r2SCAN meta-GGA gives CsKSe [P4/nmm] (on the lattice of CsTlSe) an average electron effective mass of 0.29 mₑ.
r2SCAN meta-GGA gives monoclinic Ca$_{2}$CrO$_{6}$Sb [#12] an average electron effective mass of 1.06 mₑ.